With DFT-r2SCAN, we obtain for an O atom (bonded to 2 Ga; to 2 Ga and 1 Zn without the defect; 3.88 Å from the defect) at interstitial H (charge +1; as a hydroxyl; nearest metals Ga at 2.3 Å, Ga at 2.6 Å, In at 2.7 Å, Ga at 2.9 Å and Ga at 3.1 Å) in a-InGaZnO4 at a low density of 4.75 g/cm³ (remark: not checked against measurements; a learned potential made the glass; includes a lasting rearrangement of the glass; without the cell's charged background, about 0.2 eV higher per unit of positive charge; with the core hole its sign may differ) an initial-state O 1s binding-energy shift (relative to its element's mean in the defect-free film) of -0.88 eV and an initial-state O 1s binding-energy shift (relative to the same atom without the defect) of -0.20 eV.